Calculated properties

We ran optB88-vdW//rev-vdW-DF2 on wurtzite CuH (remark: not checked against measurements) and found that its energy of formation is 0.14 eV/atom. When it is measured, the formation enthalpy is 0.109 eV/atom (298 K, polymeric solid). When rutile-type TiO2 with 2 substitutional Al on the Ti sublattice and 2 interstitial Li per 8-formula-unit cell (lowest-energy configuration found, relaxed to zero stress, space group C2, parent rutile axes with a ≤ b) is calculated with PBEsol on r2SCAN+rVV10 geometries (remark: not checked against measurements), the mean Born effective charge of O along a is -2.38 e, the mean Born effective charge of O along b is -2.48 e, the mean Born effective charge of O along c is -3.02 e, the mean Born effective charge of Li along a is 1.03 e, the mean Born effective charge of Li along b is 1.06 e and the mean Born effective charge of Li along c is 1.15 e. We ran r2SCAN on r2SCAN+rVV10 geometries on the reaction Si-Si + HF → Si-F + H-Si of one molecule with one Si-Si bond in amorphous Si40O70 cell representing SiOₓ at x = 1.75 (for a typical Si–Si bond of 2.32 Å, with 3 O and 1 Si neighbors on the attacked atom and 3 O and 1 Si on the leaving atom, whose other bonds make angles of 104°, 114° and 115° with this bond) (remark: barely checked against measurements; the glass is a bond-switching model; other bonds change too; probably about 0.2 eV too low, to judge by coupled cluster on molecules) and found that its transition-state energy (relative to the free gas and the empty glass) is 1.36 eV and its activation barrier (from the molecule's lowest state beside the bond) is 1.76 eV. We ran transition-state theory on RPBE//r2SCAN+rVV10 on the etch step (*NH)(*O)2SiF + HF(g) + H2O(g) → (*O)2SiF2···*NH2 + H2O(g) (HF adding across the Si-N back bond, with H2O as the proton's relay; NH in place of one of the site's O neighbours) on SiO2(101) (α-cristobalite) with a surface hydroxyl density of 4.9 nm⁻² in the form of single silanols (1.63 nm² supercell) (remark: r2SCAN+rVV10 missed its lab check on barriers) and found that its log10 of the rate constant of crossing the barrier in s⁻¹ (from the adsorbed state, 25 °C) is -8.8, its log10 of the rate constant of crossing the barrier in s⁻¹ (from the adsorbed state, 250 °C) is -0.2 and its log10 of the rate constant of crossing the barrier in s⁻¹ (from the adsorbed state, 600 °C) is 4.4. We ran r2SCAN+rVV10 on rescaled rev-vdW-DF2 geometries on P in place of one Ti atom in the top plane of the Ti(0001) surface (remark: the same calculation in rev-vdW-DF2 missed its lab check on pure metals; magnetic, but relaxed without spin) and found that its substitution energy (P taken from gaseous PH3 minus 3/2 H2, Ti returned to solid Ti) is -3.27 eV and its segregation energy (from the like site 4.5 Å deep, negative if this site is favored) is -0.97 eV. We ran DFT-HSE06 on interstitial Cu in diamond cubic Si (Fd-3m) (net spin 0 μB at charge +1 and 1 μB at charge 0) (remark: depends on the cell's size; such values missed their lab check) and found that its relaxation energy (charge +1, from the geometry of charge 0) is 0.01 eV, its Huang Rhys factor (charge +1, from the geometry of charge 0) is 0.23, its effective phonon energy (charge +1, along the +1/0 configuration coordinate) is 36 meV, its relaxation energy (charge 0, from the geometry of charge +1) is 0.01 eV, its Huang Rhys factor (charge 0, from the geometry of charge +1) is 0.23 and its effective phonon energy (charge 0, along the +1/0 configuration coordinate) is 35 meV. When an O atom (bonded to 2 In and 2 Ga; 3.99 Å from the defect) at an O vacancy holding two H (charge +2; as one H on metal and a hydroxyl; the missing O was bonded to 2 In and 1 Zn; nearest metals In at 2.0 Å, In at 2.3 Å, Zn at 2.7 Å, Ga at 3.4 Å and Ga at 3.6 Å) in amorphous InGaZnO4 is calculated with LAK on r2SCAN geometries (remark: such values missed their lab check; a learned potential made the glass; the structure isn't a minimum in HSE06), the quadrupole coupling C_Q of ¹⁷O is -1.53 MHz. We ran rev-vdW-DF2 on CH2CH(CH2)O adsorbed on Ir(111) and found that its net Bader charge on the adsorbate is -0.53 e, its work function change on adsorption (one adsorbate per 1.03 nm²) is -0.44 eV and its highest harmonic wavenumber of the adsorbate is 2992 cm-1. We ran r2SCAN+rVV10 on the reaction Ru(tmm)(CO)3 → Ru(tmm)(CO)2* + CO* (Ru(tmm)(CO)3 = tricarbonyl(trimethylenemethane)ruthenium) at a full inhibitor layer of C6H6 (bound by C6H6 → C6H6*; 2.5 per nm²), less one molecule per cell, on bare Ru(0001) surface (surface cell area 1.57 nm²) and found that its reacting Ru-C distance at the transition state (shorter of two) is 2.00 Å, its reacting Ru-C distance at the transition state (longer of two) is 2.68 Å and its reacting Ru-Ru distance at the transition state is 2.79 Å. We ran DFT-HSE06 on wz-AlN:Be,Sn with 16.7% Be and 16.7% Sn as percentages of all cation sites (0 GPa, Al32Be8Sn8N48 quasirandom supercell, single configuration) and found that its longitudinal sound speed along c at open circuit is 9.34 km/s. When an isolated slab with 5 metal-atom layers built from bulk P21/c ZrO2 in the (111) orientation (49 Å² surface cell, each side modified by 1 × (−3 O, +2 N)) is calculated with r2SCAN+rVV10 (remark: not checked against measurements; the k-mesh can miss a band edge), the ionisation energy (mean of both faces) is 6.30 eV, the electron affinity (mean of both faces) is 2.31 eV and the computed band gap (counting any surface states) is 3.99 eV. We ran r2SCAN+rVV10 on antipolar orthorhombic (Pbca) Hf0.5Zr0.5O2 with Cd on 9.38% of the cation sites and compensating vacancies on 4.69% of the O sites (stress-free, one quasi-random Zr15Hf14Cd3O61 cell) and found that its mean Bader charge of Cd is 1.33 e, its mean Bader charge of Hf is 2.72 e, its mean Bader charge of Zr is 2.68 e and its mean Bader charge of O is -1.35 e. We ran PBEsol ΔSCF on r2SCAN+rVV10 geometries on a surface O atom (bonded to H and 2 Hf; 0.1 Å above the adsorbate-free surface's top heavy atom) beside reacted HCOOH (split into CHO2 (on Hf) and H (on O)) on bare monoclinic HfO2(-111) (coverage 0.76 per nm²) (remark: its lab check passed, but had no case like this; other products may be lower) and found that its core-level O 1s binding energy (from the vacuum level of the adsorbate-free surface, calibrated to one measured line) is 537.12 eV and its core-level O 1s binding-energy shift (relative to the substrate's own line) is 1.46 eV. When CH3C(CH3)NH adsorbed on the Mo(110) surface is calculated with r2SCAN+rVV10//rev-vdW-DF2 (remark: the same calculation in rev-vdW-DF2 missed its lab check), the adsorption energy (negative if bound) is -2.29 eV and the formation energy (against CH4(g), NH3(g) and H2(g)) is 1.23 eV. When a regular Si-Si bond with added H near the interface of nitrided SiO2 on Si(001) (1.2 Å into the Si from interface 1) is calculated with DFT-HSE06 (remark: one site in one model; not checked against measurements), the binding energy (positive if bound) relative to interstitial H 8.6 Å into the Si (Fermi level at the VBM of Si) is 0.89 eV, the binding energy (positive if bound) relative to interstitial H 8.6 Å into the Si (Fermi level at mid-gap of Si) is 0.89 eV and the binding energy (positive if bound) relative to interstitial H 8.6 Å into the Si (Fermi level at the CBM of Si) is 0.82 eV. We ran TASK on an extra hydrogen atom in an interstitial position near the boundary between Al2O3 (amorphous) and In2O3(001) (bixbyite) (7.3 Å into the bixbyite In2O3 from interface 1, bonded to 1 O at charge +1, bonded to 2 In at charge -1) (remark: one site in one model; a metastable level in HSE06; the same calculation in HSE06 missed its lab check) and found that its transition level above valence band of bixbyite In2O3 (0/-1) is 1.64 eV. We ran LAK on tetragonal Hf2Pt3 (I4/mmm) (crystal structure from r2SCAN) (remark: the lattice has imaginary phonons at 295 K in one or more functionals) and found that its product ρλ of resistivity and mean free path (constant mean free path, along a) is 11.5 ×10⁻¹⁶ Ω m², its product ρλ of resistivity and mean free path (constant mean free path, along c) is 19.5 ×10⁻¹⁶ Ω m² and its product ρλ of resistivity and mean free path (constant mean free path, from the conductivity's mean over directions) is 13.3 ×10⁻¹⁶ Ω m². When [Si(C2H4NO2)2(OH)3]⁻(aq) (trigonal bipyramidal, singlet, ligand bound by 2 amine N; ligand, in any protonation state: glycinate) is calculated with ωB97M-V/SMD//B3LYP-D4 with no outer waters, the intrinsic atomic orbital charge on Si is 1.83 e, the mean intrinsic atomic orbital charge per glycinate ligand is -0.59 e, the mean intrinsic atomic orbital charge per hydroxide ligand is -0.55 e and the intrinsic atomic orbital charge on the most positive H is 0.414 e. We ran DFT-r2SCAN on a F-for-O substitution in cubic O3Sc2 (net charge -1 e) and found that its Bader charge of Sc (one atom 5.5 Å from the defect's centre) is 1.95 e. When a freestanding (0001) thin film (t = 0.8 nm) of hexagonal MoP (P-6m2) (5 atomic layers thick, Mo-terminated top and bottom, top side covered with 5.5 ordered N adatoms per nm²) is calculated with PBEsol on rescaled r2SCAN geometries (remark: this method missed its lab check on elements' work functions), the work function (mean of the top and bottom faces) is 4.49 eV.